First-principles data

When a Ru(V) center in L10 RhV (site fraction 1/16) is calculated with r2SCAN, the DOS spin polarization near E_F is 3.44 %, the M_tot per cell is 1.348 μ_B and the largest single-site spin moment (m_max) is 1.009 μ_B.
When the (001) surface of V4SbSe8 [F-43m] (5.1 Å slab) is calculated with optPBE-vdW (remark: doubtful: it includes the strain energy of another functional's geometry), the surface formation energy is 0.32 J/m2.
We ran OFR2 on InCuAgY [F-43m] and found that its average DOS within approximately ±0.4 eV of the Fermi level is 0.370 states/eV per atom.
When the (10-10) surface of GaIn2P2As [P-3m1] (9.9 Å slab) is calculated with HSEsol (remark: doubtful: it includes the strain energy of another functional's geometry), the surface formation energy is 0.25 J/m2.
When Al4InAs3Sb2 [Cm] is calculated with rVV10, the hole effective mass (harmonic mean over directions) is 0.156 m_e.
We ran HSE06 on the (10-10) surface of RuB (ruthenium monoboride) [P6_3/mmc] (4.9 Å slab) (remark: doubtful: it includes the strain energy of another functional's geometry) and found that its surface formation energy is 2.52 J/m2.
When a neutral Tl interstitial in Tl3CoCl5 [I4/mcm] (36-atom cell, from the pure elements) is calculated with r2SCAN+rVV10 (remark: doubtful: it includes the strain energy of another functional's geometry), the E_f is 0.79 eV.
We ran HSE06 on a neutral B(i) center in Ir4Y2GeSi3 [P-4m2] (30 atoms/cell) and found that its average DOS within approximately ±0.4 eV of the Fermi level is 0.303 states/eV per atom.
We ran HSE06 on BaIr2As2 [I4/mmm] (remark: doubtful: it includes the strain energy of another functional's geometry) and found that its E_form is -0.79 eV/atom.
We ran HSE06 on the (100) surface of GaAgAu2Ba [I-4m2] (4.4 Å slab) (remark: doubtful: it includes the strain energy of another functional's geometry) and found that its surface formation energy is 0.64 J/m2.
When a neutral Sc(Ga) center in GaAgSc2 [Fm-3m] (32-atom simulation cell, with respect to the elemental phases) is calculated with r2SCAN+SOC (remark: doubtful: it includes the strain energy of another functional's geometry), the E_f is 2.85 eV.
When a Se(Te) center (8-fold site) in Ni6GeTe2 [I4mm] (site fraction 1/8) is calculated with PBEsol, the average DOS within approximately ±0.4 eV of the Fermi level is 0.671 states/eV per atom.
We ran PBEsol on the (001) surface of In4Pd [P4/nbm] (5.8 Å slab) and found that its average DOS within approximately ±0.2 eV of the Fermi level is 0.559 states/eV per atom.
We ran r2SCAN+D3(BJ) on Mg4ZnCd3Te8 [C2] (remark: doubtful: it includes the strain energy of another functional's geometry) and found that its E_form is -0.77 eV/atom.
We ran PBEsol on Al10GaInSb2As10 [Fmm2] and found that its E_form is -0.34 eV/atom.
When a 2D sheet of SnH2F2 [P2_1] (1-layer) is calculated with LDA, the hole effective mass (harmonic mean over directions) is 2.033 m_e.
When the (11-20) surface of Zn2CaSrSi2 [P-3m1] (10.5 Å slab) is calculated with HSE06, the ionisation energy is 3.66 eV.
When a neutral V(In) center (site 4 of 4) in In4P3As [P3m1] (32 atoms/cell) is calculated with r2SCAN, the average outward displacement of the defect's nearest neighbors is -0.162 Å and the largest displacement of a host atom is 0.378 Å.
When a neutral Cd vacancy in CdSnSiO5 [C2/c] (48-atom cell, from the pure elements) is calculated with r2SCAN, the E_f is 6.13 eV.
We ran HSE06 on Al3Ga5As7Sb [Pm] and found that its calculated E_gap is 1.12 eV.
When Ag2Cu4O7F [P1] (close pair) is calculated with r2SCAN, the lattice parameter a is 6.283 Å, the unit-cell edge length b is 6.377 Å, the lattice constant c is 7.861 Å and the d_min(F–F) is 2.528 Å.
When a neutral Te(Se) center (site 3 of 3) in Pb6Se5Te [Pmmm] (24 atoms/cell) is calculated with r2SCAN, the average outward displacement of the defect's nearest neighbors is 0.091 Å and the largest displacement of a host atom is 0.104 Å.
We ran r2SCAN on a neutral V(Ir) center in Ir3La8Te4Se [R-3m] (32 atoms/cell) and found that its average outward displacement of the defect's nearest neighbors is 0.141 Å and its largest displacement of a host atom is 0.222 Å.
When the (101) surface of ZnPt5Ti4 [P4/mmm] (11.1 Å slab) is calculated with PBEsol, the average DOS within approximately ±0.2 eV of the Fermi level is 0.869 states/eV per atom.
When NbZrCGe [P-3m1] is calculated with HSE03, the average DOS within approximately ±0.4 eV of the Fermi level is 0.334 states/eV per atom.
We ran r2SCAN+rVV10 on a sheet of Zr3S2Se4 and found that its electron affinity (EA) is 5.18 eV.
We ran PBEsol on a neutral V(P) center (4-fold site) in Zn2Ag2Sr3P4 [P-3m1] (33 atoms/cell) and found that its average DOS within approximately ±0.4 eV of the Fermi level is 0.175 states/eV per atom.
We ran HSEsol on Ga2PdRu [Fm-3m] and found that its average DOS within approximately ±0.4 eV of the Fermi level is 0.313 states/eV per atom.
When CoLa4Te2 [I4/mmm] is calculated with PET-OMat-S (machine-learned potential), the average volume per atom is 31.0 Å³ per atom.
When Hg substituting for Zn in BaZn2Si2O7 [Cmcm] (25% Hg) is calculated with r2SCAN, the calculated largest E_g near the Fermi energy is 3.075 eV and the calculated energy gap between occupied and unoccupied states is 3.075 eV.
We ran PBEsol on the (001) surface of AgRbS3 [C2/c] (14.0 Å slab) and found that its surface formation energy is 0.14 J/m2.
When a P(C) center (next to 1 H) in ZnC4H2O4 [C2/c] (dopant: P, 4.17%) is calculated with HSE06, the calculated energy gap between occupied and unoccupied states is 2.259 eV, the M_tot per cell is 1 μ_B and the largest single-site spin moment (m_max) is 0.155 μ_B.